Computed values

With r2SCAN+U, we obtain for the (10-12) surface of Ba3Cr2WO9 [P63/mmc] (ending in half a plane of Ba over BaO2) a μ_loc (topmost Cr atoms) of 2.18 μ_B.

Calculations on CuAsBrCl6 [P1] with r2SCAN+rVV10 yield an area-normalized exfoliation energy of 11.6 meV/Å², a per-atom exfoliation energy of 55 meV per atom, a vacuum potential jump across the isolated layer of 0.59 eV and an overall nucleus-to-nucleus thickness of the 2D sheet of 3.15 Å.